Computed values

Q: What does rev-vdW-DF2 give for the Ge_Co defect 1.9 Å beneath the Co/Si-terminated (110) surface of CoSi2 (remark: metastable, as a structure with a displaced host atom lies lower)?
A: The signed vertical distance of Ge above the clean slab's top atoms is -1.73 Å, the distance of Ge from the ideal lattice position is 0.20 Å, the closest germanium–silicon contact distance is 2.53 Å, the q_Bader(Ge) is -0.65 e and the maximum atomic displacement d_max in the host is 0.46 Å.